Simulation summary

Calculations on a neutral Ga vacancy in In3GaSe4 [P3m1] (32-atom cell, from the pure elements) with PET-MAD-S 1.6+D3(BJ) (machine-learned potential) yield a formation energy of 2.33 eV. Calculations on neutral hydrogen in an interstitial position in SnMg4SiO8 [F-43m] (relative to the pure elements, supercell of 28 atoms) with AM05 (remark: doubtful: it includes the strain energy of another functional's geometry) yield a formation energy of 1.73 eV. Calculations on a neutral C vacancy (next to 3 Si and 1 W) in WSiC2 [P63mc] (32-atom cell, from the pure elements) with DFT (PBE) yield a formation energy of 1.35 eV. With DFT (PBEsol), we obtain for a neutral oxygen vacancy (site 4 of 6) in SnGa4SiO10 [Amm2] (relative to the pure elements, supercell of 48 atoms) a formation energy of 4.62 eV. Calculations on a neutral aluminum vacancy (site 2 of 2) in Al2GaBAs4 [Cm] (relative to the pure elements, supercell of 32 atoms) with WC (remark: doubtful: it includes the strain energy of another functional's geometry) yield a formation energy of 2.53 eV. Calculations on a neutral Hg vacancy (site 4 of 4) in Hg4ZnTe5 [Cm] (30-atom cell, from the pure elements) with DFT-LDA (remark: doubtful) yield a formation energy of 1.43 eV. Calculations on neutral hydrogen in an interstitial position in TaGaBa2O6 [P4/mmm] (relative to the pure elements, supercell of 30 atoms) with r2SCAN meta-GGA yield a formation energy of 1.23 eV. Calculations on a neutral O interstitial in Ca2AuN [P21/m] (32-atom cell, from the pure elements) with DFT (PBEsol) (remark: doubtful) yield a formation energy of -2.76 eV.